First-principles data

With PBE+D3(BJ), we obtain for SbAsNb2O8 (Pm) a m<sub>e</sub>* of 1.72 mₑ.